Computed values

r²SCAN+U predicts that LaTb<sub>3</sub>Cr<sub>4</sub>O<sub>12</sub> (lanthanum terbium chromium oxide) in Pm, No. 6 has a distance between the nearest chromium and oxygen atoms of 1.96 Å, a distance between the nearest terbium and oxygen atoms of 2.26 Å and a distance between the nearest lanthanum and oxygen atoms of 2.36 Å. r²SCAN gives intermetallic HfCoRh<sub>2</sub> in P4/mmm, No. 123 an atomic volume of 14.7 Å^3/atom.